Computed values

Calculations on an O atom (bonded to 1 Ga and 3 Zn at 1.90 to 2.12 Å) in amorphous mixed oxide of indium, gallium and zinc in the atomic proportions 1:2:1 (pristine structure from quench run 8) with LAK on r2SCAN geometries (remark: such values missed their lab check; a learned potential made the glass) yield an electric quadrupole coupling constant C_Q of the O-17 nucleus of 1.69 MHz.

With r2SCAN with semicore states, we obtain for an O atom (bonded to 1 In and 2 Ga at 1.80 to 2.20 Å) in amorphous In-Ga-O with In:Ga = 1:2 (pristine structure from quench run 4) (remark: such values missed their lab check; a learned potential made the glass) an electric quadrupole coupling constant C_Q of the O-17 nucleus of 4.89 MHz.

With LAK on r2SCAN geometries, we obtain for an O atom (neighbours Ga at 1.86 Å (which has 5 O), Ga at 1.87 Å (5 O), Zn at 1.93 Å (4 O); 3.87 Å from the defect) at an O vacancy holding one H (charge +1; as H on metal; the missing O was bonded to 3 Ga; nearest metals Ga at 1.6 Å, Ga at 2.2 Å, Ga at 2.7 Å, Zn at 3.2 Å and Ga at 3.5 Å) in amorphous Ga-Zn oxide (Ga:Zn = 2:1) (remark: such values missed their lab check; a learned potential made the glass) an electric quadrupole coupling constant C_Q of the O-17 nucleus of 4.25 MHz and an EFG asymmetry parameter η of 0.42.

With r2SCAN with semicore states, we obtain for an O atom (bonded to 2 Ga and 1 Zn at 1.86 to 1.94 Å) in amorphous Ga-Zn-O with Ga:Zn = 5:1 (pristine structure from quench run 3) (remark: such values missed their lab check; a learned potential made the glass) an electric quadrupole coupling constant C_Q of the O-17 nucleus of 4.37 MHz.

With DFT-r2SCAN, we obtain for an O atom (bonded to 1 Ga and 2 Zn; 2.75 Å from the defect) at an O vacancy holding two H (charge 0; as two H on metals; the missing O was bonded to 1 Ga and 3 Zn; nearest metals Ga at 1.6 Å, Zn at 2.1 Å, Zn at 2.2 Å, Zn at 3.0 Å and Zn at 3.5 Å) in amorphous Ga-Zn-O with Ga:Zn = 1:5 (remark: such values missed their lab check; a learned potential made the glass; includes a lasting rearrangement of the glass; the sign means little, as η is near 1) an electric quadrupole coupling constant C_Q of the O-17 nucleus of 4.67 MHz and an EFG asymmetry parameter η of 0.94.

With r2SCAN with semicore states, we obtain for an O atom (bonded to 4 Zn at 1.95 to 2.07 Å) in amorphous mixed oxide of indium, gallium and zinc in the atomic proportions 5:1:6 (pristine structure from quench run 5) (remark: such values missed their lab check; a learned potential made the glass) an electric quadrupole coupling constant C_Q of the O-17 nucleus of 2.04 MHz.

With LAK on r2SCAN geometries, we obtain for an O atom (bonded to 4 In at 2.09 to 2.33 Å) in amorphous In-Ga-Zn oxide (In:Ga:Zn = 10:1:1) (defect-free, quenched sample 5) (remark: such values missed their lab check; a learned potential made the glass) an electric quadrupole coupling constant C_Q of the O-17 nucleus of -2.09 MHz.

Calculations on an O atom (bonded to 4 In; 3.54 Å from the defect) at an O vacancy (charge +2; the missing O was bonded to 3 In; nearest metals In at 2.3 Å, In at 2.4 Å, In at 3.3 Å, In at 3.4 Å and In at 4.0 Å) in In<sub>2</sub>O<sub>3</sub> (amorphous) with LAK on r2SCAN geometries (remark: such values missed their lab check; a learned potential made the glass; includes a lasting rearrangement of the glass) yield an electric quadrupole coupling constant C_Q of the O-17 nucleus of 2.51 MHz.